Calculated properties

Calculations on N2SeTi2 (P-3m1) with LDA (remark: doubtful: it includes the strain energy of another functional's geometry) yield an energy of formation of -1.61 eV per atom.
Calculations on NbO4Ti (C2/m) with r²SCAN (remark: doubtful: the average over energy may be far from the value at the Fermi level itself, and can even change the other way) yield a density of states within about 0.4 eV of the Fermi level of 0.547 states/eV per atom.
With LDA, we obtain for Pb3SSe2 (P-3m1) (+1.5% (0001) biaxial strain) an energy relative to the unstrained cell of 3.138 meV/atom and a mean in-plane stress, positive in tension of 1.263 GPa.
Calculations on Ag2HfMgSe4 (I-4) with PBEsol yield a volume of 26.4 Å³ per atom.